DFT-HSE06 gives the point defect Os_Ga in β-Ga₂O₃ (charge +1, spin 1, on the Ga site with 6 O at a mean 2.00 Å, about Cs symmetry, nucleus: O with 3 Ga at 1.90 to 2.17 Å and 1 Os at 1.98 Å, 1.98 Å from the atom with the most spin) a ¹⁷O HFC principal value A_ii (lowest in magnitude) of -3.03 MHz, an intermediate-magnitude principal value of the ¹⁷O hyperfine tensor of -4.91 MHz, a largest-magnitude principal value of the ¹⁷O hyperfine tensor of 6.38 MHz and a core-polarization contribution to the ¹⁷O isotropic hyperfine coupling constant of 3.21 MHz.